{"formula": "HgGa₄Sb₄Te", "sg": "R3m, no. 160", "case": "As on the Sb site (AsSb) (site 3 of 4), 1 of 16 replaced", "xc": "rVV10", "remark": "doubtful: it includes the strain energy of another functional's geometry", "substitution energy [eV]": -0.1}
{"formula": "LiMgPtSb", "sg": "F-43m", "case": "neutral Mg-on-Li antisite, 32-atom cell, from the pure elements", "xc": "r2SCAN meta-GGA", "formation energy [eV]": 1.9}
{"formula": "Ni3ZnC", "sg": "Pm-3m", "case": "B substituting for C, 1 in 8", "xc": "DFT (PBEsol)", "density of states within about 0.4 eV of the Fermi level [states/eV per atom]": 0.682}
{"formula": "MgZrPtPd(110) slab", "sg": "F-43m, no. 216", "case": "11.4 Å thick", "xc": "rMS-RPBEl", "remark": "doubtful", "density of states within about 0.2 eV of the Fermi level [states/eV per atom]": 0.614}
{"formula": "CrTe₂I", "sg": "C2/m, no. 12", "case": "neutral Cr vacancy (VCr), 24 atoms per supercell", "xc": "DFT-LDA", "remark": "doubtful: the moment doesn't fit the electron count, so bands are partly filled on this k-mesh", "net spin moment of the cell [μB]": 12.14, "largest spin moment on one atom [μB]": 3.459}
{"formula": "Ge2Si", "sg": "Pmm2", "case": "Al substituting for Si (site 1 of 4), 1 in 16", "xc": "vdW-DF-cx", "remark": "doubtful: it includes the strain energy of another functional's geometry", "substitution energy [eV]": 0.3}
{"formula": "LaNi4Si", "sg": "Cmmm", "xc": "DFT (PBEsol)", "density of states within about 0.4 eV of the Fermi level [states/eV per atom]": 0.612}
{"formula": "LaAu", "case": "(001)-oriented film, about 9 Å thick, with silicon in place of the outermost gold", "xc": "DFT (PBEsol)", "work function [eV]": 2.9}
{"formula": "RbGdO₂", "sg": "R-3m, no. 166", "xc": "PBEsol+SOC", "largest spin moment on one atom [μB]": 6.730, "largest orbital moment on one atom, in size [μB]": 0.020}
{"formula": "Sc₈Sn₃Bi", "sg": "I4mm, no. 107", "xc": "r2SCAN meta-GGA", "formation energy [eV per atom]": -0.7}
{"formula": "CoSn₄", "sg": "I4₁/acd, no. 142", "xc": "r²SCAN+rVV10", "formation energy [eV per atom]": 0.0}
{"formula": "YCu4Ga6", "sg": "P-6m2", "case": "Al substituting for Ga (12-fold site), 1 in 18", "xc": "DFT (PBEsol)", "substitution energy [eV]": -0.1}